1. orthorhombic GaCsO2 in Imma: DFT-r2SCAN energy of formation -1.97 eV/atom
2. hexagonal Hg3Lu in P6_3/mmc: r2SCAN+rVV10 energy of formation -0.36 eV/atom
3. tetragonal CrLaBaS4 in I4mm: r2SCAN+rVV10 energy of formation -1.97 eV/atom
4. Li2MgIrGe in R3m: DFT-r2SCAN energy of formation -0.43 eV/atom
5. laitakarite (Bi4Se3) in R-3m: r2SCAN+rVV10 energy of formation -0.31 eV/atom
6. orthorhombic ZrPbS3 in Pnma: DFT-r2SCAN energy of formation -1.36 eV/atom
7. rhombohedral Zn3Ni3Li4 in R-3m: DFT-r2SCAN energy of formation -0.11 eV/atom
8. hexagonal Ni2CaSi in P6_3/mmc: DFT-r2SCAN energy of formation -0.55 eV/atom
9. Ba2CoTeO6 in Fm-3m: r2SCAN+U energy of formation -2.22 eV/atom
10. tetragonal CoWP in P4/nmm: DFT-r2SCAN energy of formation -0.28 eV/atom
11. monoclinic Cu2CaP2 in C2/m, no spin: DFT-r2SCAN energy of formation -0.66 eV/atom
12. Zr2CH2 in P-3m1: r2SCAN+rVV10 energy of formation -0.93 eV/atom